DFT results

a-Al₂O₃ with OH coverage of 7.2 nm⁻², I atom (bonded to Si) of intact adsorbed SiI4, adsorbed at a surface density of 0.90 × 10¹⁴ per cm² | HSE06 ΔSCF on r2SCAN+rVV10 geometries (remark: its lab check passed, but had no case like this; one small patch, and a learned potential made the glass; the surface is metastable, as it has a lower form; at best metastable, as a reacted form is lower) | core-level I 3d5/2 binding energy (from the vacuum level of the adsorbate-free surface, calibrated to one measured line) 623.48 eV
amorphous 1:1:2 indium-gallium-zinc oxide, O atom (bonded to 2 In, 1 Ga and 1 Zn; 3.23 Å from the defect) at interstitial H (charge +1; as a hydroxyl; nearest metals Ga at 2.4 Å, Zn at 2.6 Å, Zn at 2.8 Å, Ga at 2.8 Å and In at 3.0 Å) | DFT (r2SCAN) (remark: such values missed their lab check; a learned potential made the glass) | quadrupole coupling C_Q of ¹⁷O 2.15 MHz | field-gradient asymmetry η 0.40
bare Co(0001), surface Co atom (bonded to 9 Co, and to O of the adsorbate; 0.1 Å above the adsorbate-free surface's top heavy atom; one of 3 alike) beside adsorbed atomic O, coverage 1.19 per nm² | r2SCAN ΔSCF on r2SCAN+rVV10 geometries (remark: about the mean of a spin-split line) | core-level Co 2p3/2 binding-energy shift (relative to the substrate's own line) 0.03 eV | initial-state part of the Co 2p3/2 shift (relative to the substrate's own line) 0.00 eV | final-state (screening) part of the Co 2p3/2 shift (relative to the substrate's own line) 0.03 eV
sublimation 1/4 Zn4(OtBu)4(Et)4(s) → ZnC6H14O(g), molecular crystal in P1̄ with Z = 2 in the primitive cell, ordered approximant of a disordered structure | rev-vdW-DF2 (remark: this method missed its lab check on differences between like compounds; this functional's sublimation energies depend on the pseudopotentials) | static sublimation energy (no vibrations) 147.8 kJ/mol | sublimation enthalpy at 298 K (estimated as the static energy minus 2RT) 142.8 kJ/mol
polar orthorhombic (Pca21) ZrO2 with Y on 6.25% of the cation sites, Ce on 3.12% of the cation sites and compensating vacancies on 1.56% of the O sites, stress-free, one quasi-random Zr29Y2CeO63 cell | r2SCAN+rVV10 (remark: not checked against measurements) | Hill bulk modulus 206 GPa | Hill shear modulus 98 GPa
a free-standing (101) film of 8 cation layers cut from polar orthorhombic (Pca21) Hf0.5Zr0.5O2, polar axis c, Hf and Zr in alternate planes, with 2 H2O taken up on each face per 37 Å² cell | PBEsol on r2SCAN+rVV10 geometries (remark: not checked against measurements) | energy of the crystal that it was cut from relative to the bulk monoclinic (P21/c) phase 55.2 meV per cation
interstitial hydrogen in amorphous indium gallium zinc oxide (In:Ga:Zn = 1:4:1), independent structural model 3 with 174 atoms | DD-PBE0 (remark: a learned potential made the glass; not checked against measurements) | transition level below conduction band (+1/-1, between each charge's most stable site, counting only the hydride at -1) 0.20 eV | transition level below conduction band (+1/-1, between each charge's most stable site) 0.27 eV
Si–Si bond breaking by HF attack on Si(SiH₃)(OH)F-SiH₃ in water (cluster model for Si), 3 added explicit waters, c(etchant) = 1 mol/L, along the associative path | ωB97M-V/C-PCM//B3LYP-D4 (remark: this method missed its lab check) | Gibbs energy of the reactant complex relative to the separated reactants (25 °C) 23.0 kJ/mol | Gibbs energy of the first transition state relative to the separated reactants (Si-F forms and 2 H transfers, 25 °C) 39.0 kJ/mol | Gibbs energy of the first intermediate relative to the separated reactants (adduct, 25 °C) 33.8 kJ/mol | Gibbs energy of the second transition state relative to the separated reactants (Si-Si breaks, 25 °C) 88.5 kJ/mol | Gibbs energy of the second intermediate relative to the separated reactants (with the bond broken and a new group on the center, 25 °C) 70.8 kJ/mol | Gibbs energy of the product complex relative to the separated reactants (25 °C) -111.3 kJ/mol
InGaZnO₄ [P2/m], native O interstitial neighboring an Al-for-Zn substitution, Ga and Zn ordered in rows, charge 0, spin 1/2, about C1 symmetry, nucleus: Ga with 5 O at 1.82 to 2.18 Å, 1.82 Å from the atom with the most spin | DD-PBE0 on HSE06 geometries (remark: this charge is never the stable one; the isotropic part lacks core polarization) | isotropic ⁶⁹Ga hyperfine coupling a -66.9 MHz | axial ⁶⁹Ga hyperfine coupling b (A∥ = a + 2b) 1.25 MHz
decomposition of chemisorbed or physisorbed C₂H₂ to surface-bound CHC and H on N/Ti-terminated TiN(100) | RPBE//rev-vdW-DF2 | activation barrier from the adsorbed reactant 0.81 eV | energy of the transition state relative to the gas-phase reactant 0.82 eV
single Mg adatom on bare α-quartz SiO2(0001), closed by siloxane bridges | HSE06//r2SCAN+rVV10 (remark: the same calculation in r2SCAN+rVV10 missed its lab check on barriers) | hopping diffusion barrier in the easiest direction 0.003 eV
gas-phase reaction e + GeCl₂(NH₂) → NH₂⁺ + GeCl₂ + 2e | CCSD(T)//ωB97X-D3(BJ) (remark: not checked against measurements) | thermochemical threshold energy at 0 K 12.75 eV
amorphous In-Ga-Zn oxide (In:Ga:Zn = 2:1:1), O atom (neighbours Ga at 1.82 Å (which has 4 O), In at 2.08 Å (5 O), In at 2.23 Å (6 O); 3.39 Å from the defect) at an O vacancy (charge 0; the missing O was bonded to 3 In and 1 Zn; nearest metals Zn at 1.7 Å, In at 1.8 Å, In at 2.2 Å, In at 2.6 Å and Zn at 3.5 Å) | r2SCAN with half a core hole (remark: such values missed their lab check; a learned potential made the glass) | shift of the onset of the O K-edge absorption (relative to the same atom without the defect) -0.49 eV | shift of the centroid of the O K-edge absorption (relative to the same atom without the defect) 0.02 eV
(Mg, Ta) co-doped layered hexagonal AlN with 25% Mg and 12.5% Ta on the cation sites, layers held flat, in-plane lattice fixed to that of wurtzite (0001) at +1% biaxial strain, one Al₃₀Mg₁₂Ta₆N₄₈ special quasirandom structure | r2SCAN+rVV10 | volume per cation site 20.19 Å³ | c/a ratio 1.359 | mean in-plane stress (positive if tensile) -21.1 GPa
outward transport of oxygen atoms at the Mo₃Si (110) facet terminated by silicon, subsurface (up to 2.15 Å deep) → surface, most stable site of each, for the weakest-bound O at 4.4 atoms/nm² (3/cell), others still adsorbed | rev-vdW-DF2 + harmonic transition-state theory (remark: not checked against measurements; a host atom moved far off its site; the saddle leads to a state with a displaced host atom) | log10 of the rate constant in s⁻¹ (200 °C) 11.9 | log10 of the rate constant in s⁻¹ (300 °C) 12.0 | log10 of the rate constant in s⁻¹ (400 °C) 12.2
rs-MgO (16-f.u. supercell, 1 Mg replaced with Be), +1% biaxially strained (001) film, Cm structure | DD-PBE0 on r2SCAN+rVV10 geometries (remark: not checked against measurements) | calculated band gap 7.76 eV
reaction Ru(cyclo[CCHCHCHCH])(Cp)* → Ru(Cp)* + cyclo[CCHCHCHCH]* on Ru(0001) | optB88-vdW//rev-vdW-DF2 (remark: this method puts whole depositions too far uphill) | reaction energy (each species adsorbed separately) 0.45 eV
aqueous conversion of [CrO2(O2)(H2O)] (roughly trigonal bipyramidal, singlet, ligand bound by 2 O) to [CrO2(O2)(H2O)2] (trigonal prismatic, singlet, ligand bound by 2 O), balanced by liquid water; ligand, in any protonation state: peroxide | ωB97M-V/SMD//B3LYP-D4 with no outer waters (remark: not checked against measurements) | standard Gibbs energy change at 25 °C 35.5 kJ/mol
monoclinic Hf₀.₅Zr₀.₅O₂, space group P21/c, epitaxial constraint: polar phase (111), biaxial strain -2%, orientation of lowest energy for this phase, 1 SQS, Hf₁₆Zr₁₆O₆₄ | DFT (LDA) (remark: not checked against measurements; the monoclinic phase is strongly distorted) | energy relative to the polar Pca21 film 18.6 meV per formula unit
amorphous InGaO_x (In/Ga = 2/1), In atom (bonded to 6 O; 3.59 Å from the defect) at an O vacancy (charge +2; the missing O was bonded to 2 In and 2 Ga; nearest metals Ga at 2.2 Å, In at 2.6 Å, In at 2.7 Å, Ga at 2.7 Å and Ga at 3.4 Å) | DFT (r2SCAN) (remark: such values missed their lab check, which had only other elements; a learned potential made the glass) | quadrupole coupling C_Q of ¹¹⁵In -160 MHz | field-gradient asymmetry η 0.62
freestanding ZrO₂ membrane with (001) faces and 6 cation layers, derived from the polar oIII polymorph (Pca2_1), polar axis ∥ c, HCl coverage of 1 per 27 Å² cell on each face, face signs from as-cut P | one-shot HSE06 on r2SCAN+rVV10 orbitals and geometries (remark: not checked against measurements) | energy of the crystal that it was cut from relative to the bulk monoclinic (P21/c) phase 62.4 meV per cation
reaction Si2H6* → 2 SiH3* on Ni-terminated δ-Ni2Si(100) (axes b < a < c) | r2SCAN+rVV10//rev-vdW-DF2 (remark: not checked against measurements) | reaction energy (each species adsorbed separately) -1.06 eV
amorphous Si3N4 with 4.3 NH2 and 4.3 NH per nm², full inhibitor layer of benzaldehyde (bound by benzaldehyde + H* → C7H7O*), 1.16 nm² cell, 4.3 molecules per nm² | r2SCAN+rVV10 (remark: one patch of a glass that a learned potential made; the slab has a lower form; this layer may not form) | diameter of the widest opening once the most weakly held molecule is removed 2.8 Å | fraction of the surface covered by the molecules' van der Waals spheres 0.97 | diameter of the widest opening 1.0 Å | mean height of the molecules' top atoms above the surface 5.8 Å
amorphous TiO2 with 4.1 OH per nm², reaction O-H* + Ru(tmm)(CO)3 → O-Ru(CO)3(tmm·H)* (Ru(tmm)(CO)3 = tricarbonyl(trimethylenemethane)ruthenium) at a full inhibitor layer of trimethoxy(propyl)silane (bound by Si(nPr)(OMe)3 + H* → SiC5H13O2* + CH4O; 2.0 per nm²), 1.46 nm² cell, gas at 10 Pa | transition-state theory on r2SCAN+rVV10 (remark: not checked against measurements; one patch of a glass that a learned potential made; with estimated vibrations) | log10 of the prefactor of the reaction from the adsorbed state in s⁻¹ (250 °C) 12.7 | log10 of the rate constant of the reaction from the adsorbed state in s⁻¹ (250 °C) -7.4